YFCl2 in P6_3/mmc | HSE06+D3 | theoretical direct band gap: 5.934 eV
SbN9 in R-3, at 8 GPa | HSE06+D3(BJ) | theoretical direct band gap: 2.892 eV
Al4PAs3 in R3m, under an applied pressure of 4 GPa | HSE | theoretical direct band gap: 2.954 eV
calcium lead telluride Ca2PbTe3 in P-3m1 | LDA | theoretical direct band gap: 1.520 eV
lanthanum yttrium lutetium oxide LaY2LuO6 in P3m1 | HSE | theoretical direct band gap: 5.834 eV | hole effective mass (harmonic mean over directions): 1.185 mₑ | modulus of rigidity (Hill average): 38.63 GPa | Hill-averaged Young's modulus: 106.4 GPa | single-crystal elastic constant C11: 238.5 GPa | single-crystal elastic constant C12: 151.2 GPa
palladium lead fluoride PdPbF6 in R-3 | optB88-vdW | theoretical direct band gap: 1.859 eV
scandium aluminum nitride Sc3AlN4 in Pm-3m, (001)-plane biaxial strain: +1.5% | HSE12s | theoretical direct band gap: 1.597 eV
bismuth indium fluoride BiInF4 in C2/c | HSE03+SOC | theoretical direct band gap: 2.206 eV | hole effective mass (harmonic mean over directions): 1.158 mₑ
AlSiS3 in P-31m, with the lattice vectors of InSiS3 | r²SCAN+D4 | theoretical direct band gap: 2.563 eV
GaAlAsSb in P3m1 | HSE | theoretical direct band gap: 0.899 eV
KBrCl2 in P63/mmc | evGW@r²SCAN | theoretical direct band gap: 6.737 eV
beryllium aluminum telluride BeAl2Te4 in I-4 | HSE | theoretical direct band gap: 2.528 eV | hole effective mass (harmonic mean over directions): 0.346 mₑ